Calculated properties

Formula, Case, Theory, Remark, Result
interstitial O at the asymmetric 53° grain boundary (12 -10 -2 3)/(-4 -6 10 13) in hcp Ru, "site ranked 135 of 161 from the most stable by a learned potential, 0.77 solute atoms per nm²", PBEsol + Landauer transport, the same calculation in r2SCAN missed its lab check on pure metals' clean boundaries; may depend on the cell's size, excess specific resistance relative to the clean boundary 0.068 fΩ m²; resistance–area product (RA) 0.856 fΩ m²; R̄ for electrons incident from the (12 -10 -2 3) grain 54.0 %; R̄ for electrons incident from the (-4 -6 10 13) grain 60.9 %; Landauer conductance per unit cross-sectional area 0.6714 ×10¹⁵ S/m²
sulfur-containing Σ = 7 (321)[-111] symmetrical tilt boundary in face-centred cubic Rh, "substituting for Rh, 1.23 solute atoms per nm²", r2SCAN + Landauer transport, this method missed its lab check on pure metals' clean boundaries; may not be converged, excess specific resistance relative to the clean boundary 0.008 fΩ m²; resistance–area product (RA) 0.511 fΩ m²; mean electron reflectance 54.2 %; Landauer conductance per unit cross-sectional area 1.060 ×10¹⁵ S/m²